Simulation summary

r²SCAN+rVV10 predicts that the band of the Si-O stretch of OH bonded to Si (mixed with the motion of the slab's own bonds; the higher in wavenumber of 2 such; one mode per cell) at the reacting site before the step O-H* + O-Si(nPr)Cl2* → (O)2Si(nPr)Cl* + HCl (earlier: Si(nPr)Cl3 binds at O-H and loses Cl as HCl) on amorphous SiO2 surface carrying 4.1 × 10¹⁴ OH/cm² (cell area 1.5 nm²) (remark: not checked against measurements; one small patch, and a learned potential made the glass) has an infrared band strength per cell for out-of-plane polarisation of 91 km/mol.